compound, space group, case, functional, remark, ionization potential [eV], observed
Ge3SSeTe, -, 2D sheet, r2SCAN, doubtful, 5.75, -
rutile SnO2(0 0 1) surface, P4_2/mnm, 6.4 Å thick film, PBE0@PBE, -, 8.64, SnO2 (P42/mnm): ionisation energy = 7.9 eV